Crystal  Case  Theory  Remark  Result
conversion of adsorbed CHNC and adsorbed oxygen into adsorbed CNC and adsorbed OH on Co(0001)  -  RPBE//rev-vdW-DF2  not checked against measurements  energy change of the surface reaction, each species adsorbed on its own 0.38 eV
the reaction CH2* → CH* + H* on Al/Ni-terminated NiAl(110)  -  RPBE//rev-vdW-DF2  not checked against measurements  energy change of the surface reaction, each species adsorbed on its own -0.32 eV
SiCl$_2$(a) → SiCl(a) + Cl(a) on CoSi(100)-Co/Si  -  rev-vdW-DF2  not checked against measurements  energy change of the surface reaction, each species adsorbed on its own -0.06 eV
CH$_3$NH* dissociation to CH$_3$N* + H* at the (110) surface of molybdenum  -  optB88-vdW//rev-vdW-DF2  not checked against measurements  energy change of the surface reaction, each species adsorbed on its own -1.01 eV
reaction cyclo[CH(SiCl3)CHCHCHCH]* → cyclo[CH(SiCl2)CHCHCHCH]* + Cl* on Ni/Si-terminated NiSi(010) (axes b < a < c)  -  rev-vdW-DF2  not checked against measurements  energy change of the surface reaction, each species adsorbed on its own -0.99 eV
clean α-Al$_2$O$_3$(0001) surface  ligand transfer O* + Hhfac → O-H* + hfac*, which hands hfac to a top Al atom (originally bonded to 3 O), in-plane supercell area: 1.37 nm2  r2SCAN+rVV10  not checked against measurements  ΔE$_{rxn}$ (separated reactants → product) -2.31 eV; reaction energy (from the separated reactants to the product, in the surface's lowest form found) -3.11 eV
methylated amorphous SiO2 (a model of SiOCH), with 2.8 Si-CH3 and 1.4 OH per nm²  reaction O-H* + SiH2(NEt2)2 → O-SiH(NEt2)2* + H2 (SiH2(NEt2)2 = bis(diethylamino)silane), 1.45 nm² cell  optB88-vdW//r2SCAN+rVV10  not checked against measurements; one patch of a glass that a learned potential made; the slab may have a lower form  reaction energy from the separated reactants to the adsorbed products -2.17 eV; ΔE$_r$ for non-interacting reactants going to non-interacting products -2.07 eV; desorption energy of the gaseous by-product 0.10 eV
F-Si(100) surface (2×1, 1 F on each dimer atom)  etch step (*Si)2SnF2 + F2(g) → (*Si)SnF3 + *SiF (F2 breaking the Sn-Si back bond; once the site has reacted with 1 F2; Sn in place of the reacting Si atom), lateral cell size: 1.18 nm²  RPBE//r2SCAN+rVV10  not checked against measurements  ΔE (separated reactants → product) -5.44 eV